First-principles data

- CaC2-type BaC2: GW (G0W0@PBE) calculated E_gap 3.42 eV